Simulation summary

* the reaction H2* → 2 H* on Si-terminated tetragonal MoSi2(112) precovered with 16.9 F per nm², 1.24 nm² cell: RPBE//rev-vdW-DF2 (remark: not checked against measurements; the surface itself rearranges; may include a further rebuilding of the surface) ΔE_r (each adsorbed species calculated separately) 0.07 eV
* gas-phase dissociative ionization e⁻ + Hf(NMe2)3(OMe) → Hf(NMe2)3⁺ + OCH3 + 2 e⁻: PBE0-D3(BJ)//ωB97X-D3(BJ) (remark: not checked against measurements) E_th (thermochemical, 0 K) 10.29 eV
* Ir thermal ALD (CpIr(C2H4)2/purge/H2O/purge) on Ir(211), doses: 10 Pa for 2 s then 100 Pa for 10 s, with 5 s purges: a mean-field microkinetic model on RPBE//rev-vdW-DF2 (worse than guessing on published processes) (remark: this model missed its lab check; every site acts as a step edge in the model; the precursor already loosens a ligand as it lands; the model has no sink for the precursor's carbon, so any that stays limits growth; self-limited growth) net Ir GPC at 300 °C 1.1 atoms/nm², net Ir GPC at 400 °C 0.98 atoms/nm²
* Hf0.5Zr0.5O2:Sr (Pca2₁, 3.12% cation-site substitution, 1.56% of O sites vacant for charge balance), (111) film, +1% epitaxial strain, one Zr16Hf15SrO63 SQS supercell: LDA (remark: not checked against measurements) unit-cell parameter a 5.226 angstrom, b-axis lattice parameter 5.025 angstrom, lattice constant c 5.053 angstrom
* amorphous SiO2 with 4.1×10¹⁴ OH/cm², reaction O-[C3H9Si]* + RuCpEt(CO)2 → O-Ru(C5H5)(CO)2* + [C3H9Si]Et (RuCpEt(CO)2 = dicarbonyl(cyclopentadienyl)(ethyl)ruthenium) at a full inhibitor layer of (dimethylamino)trimethylsilane (bound by SiMe3(NMe2) + H* → SiC3H9* + C2H7N; 2.8 per nm²), 10 Pa gas pressure, 1.45 nm² cell: transition-state theory on HSE06-D3(BJ)//r²SCAN+rVV10 (remark: not checked against measurements; from a constrained structure, not a true saddle; one patch of a glass that a learned potential made; the final products' energy is unknown; the slab has a lower form; with estimated vibrations) log10 of the net rate per site in s⁻¹ at 150 °C, ignoring competing reactions -42.5, log10 of the net rate per site in s⁻¹ at 250 °C, ignoring competing reactions -34.6, log10 of the net rate per site in s⁻¹ at 350 °C, ignoring competing reactions -29.2
* gallium monophosphide (P63mc, No. 186), glide on (0001) with slip vector 1/3[2-1-10], slip between the widely spaced atomic planes (shuffle): PBEsol on r²SCAN geometries (remark: not checked against measurements) unstable stacking fault energy γ_usf with in-plane relaxation also allowed 1306 mJ/m²
* gaseous Sn(C9H18NO)(hmds) (C9H18NO has SMILES CC(C)(C)N=C([O-])C(C)(C)C), from the crystal with space group P21/c, 4 formula units per primitive cell: rev-vdW-DF2 electric dipole moment 3.45 D, mean r(Sn–O) 2.204 angstrom, mean r(Sn–N) 2.216 angstrom
* bare Ru(0001) slab, reaction [C2H3O2]* + TiCl4 → Cl* + [C2H3O2]TiCl3* at a full inhibitor layer of acetic acid (bound by AcOH → C2H3O2* + ½ H2; 7.6 per nm²), less one molecule per cell,, 1.57 nm² periodic slab model: r²SCAN+rVV10 (remark: not checked against measurements; from a constrained structure, not a true saddle) transition-state energy relative to the separated reactants -0.44 eV, activation barrier from the adsorbed state 0.24 eV
* amorphous In-Ga-Zn-O (In:Ga:Zn = 1:2:1), O atom (bonded to 2 Ga and 1 Zn at 1.87 to 1.91 Å), non-defective cell, melt-quench realization 2: HSE06 on r²SCAN geometries (remark: such values missed their lab check; a learned potential made the glass) electric quadrupole coupling constant C_Q of the O-17 nucleus 5.51 MHz
* bare W(110) slab, reaction [C2H3O2]* + Ta(NMe2)5 → NMe2* + [C2H3O2]Ta(NMe2)4* (Ta(NMe2)5 = pentakis(dimethylamido)tantalum) at a full inhibitor layer of acetic acid (bound by AcOH → C2H3O2* + ½ H2; 7.4 per nm²), 10 Pa gas pressure, 1.48 nm² cell: transition-state theory on rev-vdW-DF2//r²SCAN+rVV10 (remark: not checked against measurements; a surface atom is drawn up, over an unknown barrier; from a constrained structure, not a true saddle; the final products' energy is unknown; with estimated vibrations) log10 of the net rate per site in s⁻¹ at 150 °C, ignoring competing reactions -95.5, log10 of the net rate per site in s⁻¹ at 250 °C, ignoring competing reactions -78.4, log10 of the net rate per site in s⁻¹ at 350 °C, ignoring competing reactions -66.8
* Ta_4 on clean β-Mo2N(001), unreacted with the surface: RPBE (remark: the same calculation in r2SCAN+rVV10 missed its lab check; rests on an intact structure that is metastable against reacting with the surface) energy of the heaped or upright form less the flat-lying form 1.81 eV
* clean surface of InGaZnO4 in the amorphous phase, surface In atom (bonded to 4 O, and to Cl of the adsorbate; 1.2 Å below the adsorbate-free surface's top heavy atom) beside intact adsorbed TiCl4, adsorption density 0.86 nm⁻²: HSE06 ΔSCF on r²SCAN+rVV10 geometries (remark: its lab check passed, but had no case like this; one small patch, and a learned potential made the glass; its calibration, in a metal, may not carry over) In 3d5/2 BE (vs. E_vac of the adsorbate-free surface, one-point calibration to experiment) 450.84 eV